crystal & symmetry & case & functional & calculated bandgap energy [eV] & lab value \\
\hline
LaHAt2 & P63/mmc, hexagonal & - & DSH & 4.18 & - \\
KCs2SbF6 & Fm-3m, cubic & - & WC & 4.09 & - \\
shcherbinaite (vanadium pentoxide) & - & - & DD-r2SCANH & 3.99 & band gap 2.1 eV \\
wurtzite ZnS & P63mc & +1% biaxial strain in the (10-10) plane & M06-2X & 6.02 & unstrained ZnS (2H, P63mc): band gap 3.91 eV (2 K, gap at Gamma) \\
VTi3Si4 & Pmmm, orthorhombic & - & HSE06 & 0.00 & - \\
ordered Ta0.75Nb0.25Ru & Imm2, orthorhombic & - & LDA & 0.00 & - \\
ordered Hf0.5Zr0.5GeO4 & I-4m2, tetragonal & - & ωB97X & 11.52 & - \\
AlCuRu & Fmmm, orthorhombic & - & HSEsol & 0.00 & - \\
Al5InN6 & P3m1, trigonal & - & HSE06 & 2.71 & - \\
ordered Ge0.25Si0.75 & R3m, rhombohedral & +1.6% biaxial (0001) strain at constant perpendicular cell length & LDA & 0.44 & - \\
β-molybdenum disilicide & P6222, hexagonal & +2.4% (10-10) biaxial strain & HSE06 & 0.57 & - \\
ZrCdSeO6 & P312, trigonal & - & evGW0@r2SCAN & 3.50 & - \\